Computed values

r2SCAN+rVV10 run on tetragonal (P42/nmc) ZrO2 with Gd on 12.5% of the cation sites and compensating vacancies on 3.12% of the O sites, clamped to the polar phase's (001) plane at -2% biaxial strain, in its own lowest orientation, one quasi-random Zr28Gd4O62 cell (remark: this method missed its lab check) finished: ΔE relative to the m-phase film = -49.6 meV per formula unit